Calculated properties

hydroxylated α-Al2O3(0001), with 15.3 bridging OH per nm², reaction O-H* + LaCp3 → O-La(C5H5)2* + CpH (first ligand exchange), 1.37 nm² cell
functional: r2SCAN+rVV10
slab HOMO energy vs. vacuum after reaction (any gas-phase product removed): -5.10 eV
vacuum-referenced LUMO level of the slab after the step and desorption of any gaseous product: -1.70 eV
reaction-induced change in the cell's outward surface dipole, with any gaseous byproduct removed, relative to the surface before the step: -0.89 e Å

amorphous In-Zn oxide (In:Zn = 1:3), Zn atom (bonded to 4 O; 3.45 Å from the defect) at an O vacancy (charge 0; the missing O was bonded to 2 In and 1 Zn; nearest metals Zn at 1.2 Å, In at 1.9 Å, In at 2.1 Å, Zn at 3.2 Å and Zn at 3.4 Å)
functional: LAK on r2SCAN geometries
remark: such values missed their lab check; a learned potential made the glass
⁶⁷Zn C_Q: 12.6 MHz

ZB InP, Be-Si pair (Be_{In}–Si_{In}), Cs geometry, charge q = 0
functional: PBEsol at r2SCAN's lattice
remark: further local modes may be missing; the cell may be too small
⟨d(Be–P)⟩ (defect Be, 3 neighbors, 64-site cell, 1 k-point): 2.257 angstrom
⟨d(Si–P)⟩ (defect Si, 4 neighbors, 64-site cell, 1 k-point): 2.333 angstrom

gaseous SiHFI, name: fluoroiodosilyl radical
functional: G0W0@ωB97X-D3(BJ)//ωB97X-D3(BJ)
remark: not checked against measurements
ionisation energy of occupied level 13, counted from the highest, degenerate levels grouped: 37.5 eV

diamond-structure Ge (Fd-3m) in which Zn replaces 0.781% of the atoms (N_Zn = 3.4×10²⁰ cm⁻³), neutral dopants on a regular lattice, r2SCAN cell of the dopant-free crystal, SOC off, L valley used for the CBM
functional: LAK on r2SCAN geometries
remark: the same calculation in HSE06 missed its lab check; the mass is rough, as the band is strongly mixed
hole conductivity effective mass: 0.319 m₀
unscreened plasma frequency: 1.72 eV

amorphous InZnO_x (In/Zn = 1/5), O atom (bonded to 4 Zn; 2.70 Å from the defect) at an O vacancy holding one H (charge -1; as H on metal; the missing O was bonded to 1 In and 3 Zn; nearest metals Zn at 1.8 Å, Zn at 2.0 Å, Zn at 2.2 Å, In at 2.7 Å and Zn at 3.0 Å)
functional: LAK on r2SCAN geometries
remark: such values missed their lab check; a learned potential made the glass; it may ionize in a larger cell; metals trap two of the electrons, and in HSE06 such forms are almost never as stable as charge +1; includes a lasting rearrangement of the glass
electric quadrupole coupling constant C_Q of the O-17 nucleus: 3.67 MHz

anatase (TiO2), substitutional Ni on the Ti site, total magnetization (μB): 1 for q = +1, 0 for q = 0
functional: DFT-r2SCAN
remark: the same atoms are lower as another defect
offset ΔQ of the potential energy curve minima for charge states +1 and 0: 2.24 amu^½ Å
largest shift in atomic position between the relaxed +1 and 0 charge states: 0.24 angstrom

interstitial-type Cl defect near the boundary of non-crystalline SiO2 on non-crystalline InGaZnO4, 0.1 Å from interface 2 in a-InGaZnO4, bonded to 1 O for q = +1 and to 1 In + 1 Si for q = -1
functional: HISS
remark: one site in one model; a metastable level in HSE06; the same calculation in HSE06 missed its lab check
+1/0 CTL referenced to the VBM of amorphous InGaZnO4: 2.48 eV
0/-1 CTL referenced to the VBM of amorphous InGaZnO4: 1.33 eV

amorphous In-Ga-Zn oxide (In:Ga:Zn = 2:3:1), O atom (bonded to 2 In and 1 Ga at 1.82 to 2.13 Å), defect-free, quenched sample 4
functional: HSE06 on r2SCAN geometries
remark: such values missed their lab check; a learned potential made the glass
electric quadrupole coupling constant C_Q of the O-17 nucleus: 5.39 MHz

gaseous InHEt2, name: diethylhydridoindium
functional: G0W0@ωB97X-D3(BJ)//ωB97X-D3(BJ)
remark: not checked against measurements
ionisation energy of occupied level 8, counted from the highest, degenerate levels grouped: 15.0 eV
ionisation energy of occupied level 9, counted from the highest, degenerate levels grouped: 19.8 eV
ionisation energy of occupied level 10, counted from the highest, degenerate levels grouped: 23.3 eV
ionisation energy of occupied level 11, counted from the highest, degenerate levels grouped: 23.9 eV
ionisation energy of occupied level 12, counted from the highest, degenerate levels grouped: 24.2 eV

amorphous In-Ga oxide (In:Ga = 3:1), O atom (bonded to 2 In and 2 Ga; 3.96 Å from the defect) at an O vacancy holding two H (charge 0; as two H on metals; the missing O was bonded to 3 In and 1 Ga; nearest metals Ga at 2.1 Å, In at 2.2 Å, In at 2.2 Å, In at 2.3 Å and In at 3.6 Å)
functional: LAK on r2SCAN geometries
remark: such values missed their lab check; a learned potential made the glass
electric quadrupole coupling constant C_Q of the O-17 nucleus: 0.91 MHz

4H-SiC (space group P6_3mc), substitutional Os on the Si site, 4H polytype, charge +2, spin 1, on the quasi-cubic site of Si, about C3v symmetry, nucleus: Os with 4 C at 1.94 Å, part of the defect and with the most spin
functional: DD-PBE0 on HSE06 geometries
remark: transition-metal guests' couplings missed their lab check; the orbital term is left out, and may be large; the isotropic part lacks core polarization
¹⁸⁹Os anisotropic hyperfine parameter b (A∥ = a + 2b): 4.43 MHz